Simulation summary

- tetragonal MgNiSc2 [#123], lead at the magnesium position (Pb_Mg), 1 of 8 replaced: AM05 (remark: doubtful: it includes the strain energy of another functional's geometry) ΔE_sub -1.08 eV